Within DFT (r2SCAN), Ru (P6_3/mmc) (constant hydrostatic P = −2 GPa, tension ∥ [2-1-10], other σ_ij relaxed, σ and ε referenced to the state under P alone) is found to have a d_min(Ru–Ru) at peak stress (neighbor pairs of the unstrained lattice) of 2.6 Å and a d_max(Ru–Ru) at peak stress over the neighbour pairs of the undeformed lattice of 3.05 Å.